Computed values

## gas-phase dissociative electron attachment e⁻ + CH2=C=O → CH2C + O⁻, parent molecule: ketene
CCSD(T)//ωB97X-D3(BJ) results
remark: not checked against measurements
thermochemical threshold energy at 0 K: 5.80 eV

## the gas-phase dissociative electron attachment e⁻ + Si(allyl)(OMe)3 → Si(allyl)(OMe)2⁻ (rearranged) + OCH3
B2GP-PLYP-D3(BJ)//ωB97X-D3(BJ) results
remark: not checked against measurements
thermochemical threshold energy at 0 K: 3.97 eV

## the gas-phase ion-pair formation e⁻ + GeCl2I2 → GeCl2I⁺ + I⁻ + e⁻
B2GP-PLYP-D3(BJ)//ωB97X-D3(BJ) results
remark: not checked against measurements
thermochemical threshold energy at 0 K: 7.64 eV

## gas-phase electron-impact dissociative ionization BiF3 + e⁻ → F⁺ + BiF2 + 2e⁻
B2GP-PLYP-D3(BJ)//ωB97X-D3(BJ) results
remark: not checked against measurements
thermochemical threshold energy at 0 K: 21.75 eV

## gas-phase dissociative electron attachment e⁻ + AlH2(NHtBu) → AlH(NHtBu) + H⁻
PBE0-D3(BJ)//ωB97X-D3(BJ) results
remark: not checked against measurements
thermochemical threshold energy at 0 K: 2.82 eV

## gas-phase dissociative ionization e⁻ + nHexNH2 → NH2CH2CH2CH2CH2⁺ (rearranged) + C2H5 + 2 e⁻, parent molecule: hexylamine
CCSD(T)//ωB97X-D3(BJ) results
thermochemical threshold energy at 0 K: 8.92 eV

## electron-impact ion-pair formation from gas-phase Cr(PF3)2 yielding Cr(PF3)⁺ and PF3⁻
r²SCAN-D4//ωB97X-D3(BJ) results
remark: not checked against measurements
thermochemical threshold energy at 0 K: 7.00 eV

## the gas-phase dissociative electron attachment e⁻ + GeHBr2 → GeBr2 + H⁻
B2GP-PLYP-D3(BJ)//ωB97X-D3(BJ) results
remark: not checked against measurements
thermochemical threshold energy at 0 K: 0.78 eV

## gas-phase dissociative ionization e⁻ + HfCp(OH) → HfCp + OH⁺ + 2 e⁻
ωB97M-V//ωB97X-D3(BJ) results
remark: not checked against measurements; spin-contaminated
thermochemical threshold energy at 0 K: 18.73 eV

## the gas-phase ion-pair formation e⁻ + ZnMe(OtBu) → ZnMe⁻ + OtBu⁺ (rearranged) + e⁻
B2GP-PLYP-D3(BJ)//ωB97X-D3(BJ) results
remark: not checked against measurements
thermochemical threshold energy at 0 K: 8.95 eV

## the gas-phase dissociative ionization e⁻ + In(SiH3)2 → In(SiH3)⁺ + SiH3 + 2 e⁻
PBE0-D3(BJ)//ωB97X-D3(BJ) results
remark: not checked against measurements
thermochemical threshold energy at 0 K: 8.39 eV

## the gas-phase dissociative electron attachment e⁻ + WCp(CO)2(NO) → WCp(CO)(NO)⁻ + CO
B2GP-PLYP-D3(BJ)//ωB97X-D3(BJ) results
remark: not checked against measurements; spin-contaminated
thermochemical threshold energy at 0 K: 1.44 eV

## dissociative electron attachment to gas-phase MoH2Cl2 yielding H⁻ and MoHCl2
PBE0-D3(BJ)//ωB97X-D3(BJ) results
remark: not checked against measurements
thermochemical threshold energy at 0 K: 1.82 eV

## the gas-phase dissociative electron attachment e⁻ + Si2Cl6 → Si(SiCl3)Cl2 + Cl⁻
B2GP-PLYP-D3(BJ)//ωB97X-D3(BJ) results
remark: not checked against measurements
thermochemical threshold energy at 0 K: 1.02 eV

## gas-phase electron-impact dissociative ionization GeOBr2 + e⁻ → Br⁺ + GeOBr + 2e⁻
CCSD(T)//ωB97X-D3(BJ) results
remark: not checked against measurements
thermochemical threshold energy at 0 K: 14.44 eV

## dissociative electron attachment to gas-phase HOCH2CH2OH yielding CH2OH⁻ + CH2OH, parent molecule: ethylene glycol
CCSD(T)//ωB97X-D3(BJ) results
remark: not checked against measurements
thermochemical threshold energy at 0 K: 3.80 eV